{"compound": "B1 YSe", "method": "DFT-LDA", "elastic stiffness coefficient c44 [GPa]": 16.54}
{"compound": "PdNiGeSi", "space_group": "#31", "system": "(001) biaxial strain, ε_∥ = -3%, ε_⊥ = 0", "method": "DFT (PBEsol)", "calculated energy gap [eV]": 0.00}
{"compound": "antifluorite Cu₂Te", "system": "at 6 GPa", "method": "DFT (PBE)", "a-axis lattice constant [angstrom]": 6.030, "volumetric mass density [g/cm³]": 7.718, "mean nearest-neighbor separation [angstrom]": 2.611, "minimum first-shell coordination distance d_min of Cu [angstrom]": 2.611, "d_max from Cu to its first coordination shell [angstrom]": 2.611, "volumetric strain [%]": -6.879, "experiment": "Cu2Te (anti-CaF2 type, Fm-3m) at ambient pressure: a = 6.11 Å; Cu2Te (hexagonal, P6/mmm) at ambient pressure: density = 7.41 g/cm³ (calculated (X-ray) density)"}
{"compound": "antifluorite Na2Se", "space_group": "Fm-3m", "system": "+2% uniaxial strain along [001], other dimensions held", "method": "DFT (PBE)", "lowest optical-branch frequency at the BZ center (negative for an imaginary mode) [cm^-1]": 147.9, "relative permittivity ε_r (electronic contribution, averaged over directions)": 3.915}
{"compound": "V₂Cr₂O₃F₉", "space_group": "#5", "method": "PBE+U", "total magnetic moment per atom [μ_B/atom]": 0.44}
{"compound": "A15 Nb₃Ge", "space_group": "#223", "system": "biaxial ε_∥ = +2%, (110) plane", "method": "DFT-LDA", "DOS near E_F (about ±0.2 eV) [states/eV per atom]": 1.198, "strain energy E_s [meV atom⁻¹]": 9.042, "mean biaxial stress (tension positive) [GPa]": 4.946}
{"compound": "4H-SiC", "system": "biaxial ε_∥ = +1.5%, (0001) plane", "method": "DFT (PBE)", "a-axis lattice constant [angstrom]": 3.140, "c [angstrom]": 10.10, "volumetric mass density [g/cm³]": 3.087, "mean nearest-neighbor separation [angstrom]": 1.905, "minimum first-shell coordination distance d_min of Si [angstrom]": 1.901, "d_max from Si to its first coordination shell [angstrom]": 1.918, "experiment": "unstrained SiC (4H, P63mc): a = 3.08 Å (may contain about 1 at% Al, X-ray diffraction), density = 3.22 g/cm³ (298 K, from lattice parameters)"}
{"compound": "ordered Ge₀.₅Si₀.₅O₂", "space_group": "#113", "system": "biaxial ε_∥ = +2.4%, (100) plane", "method": "DFT (PBEsol)", "calculated direct band gap [eV]": 2.446}